Simulation summary

Calculations on C on N's site next to Zr on Al's site in wurtzite AlN in P63mc (charge -1, spin 1/2, about Cs symmetry, nucleus: Al with 1 C at 1.91 Å and 3 N at 1.91 to 1.93 Å, 3.29 Å from the atom with the most spin) with PBEsol on HSE06 geometries (remark: rough, as it's sensitive to the k-mesh; the isotropic part lacks core polarization) yield a ²⁷Al isotropic hyperfine coupling constant of 16.8 MHz and a ²⁷Al dipolar hyperfine coupling b (A∥ = a_iso + 2b) of 1.82 MHz.